compound & case & method & remark & adsorption energy before reaction (negative if bound) [eV] & reaction energy (from the separated reactants to the product) [eV] \\
\hline
Si(100)-(2×1), with one H on each dimer atom & etch step (*Si)2(*SiH)SiH + HCl(g) → (*Si)2SiHCl + *SiH2 (HCl breaking the Si-Si dimer bond; biaxially strained by +2%), 1.23 nm² cell & HSE06-D3(BJ)//r2SCAN+rVV10 with a CCSD(T) cluster correction & not checked against measurements & -0.14 & -0.99 \\